Computed values

1. In2SrBa (space group P4/mmm, No. 123): DFT (PBEsol) ΘD (elastic) 179.1 K
2. Ca4SbCl5 (space group Immm, No. 71): r2SCAN meta-GGA static dielectric constant 10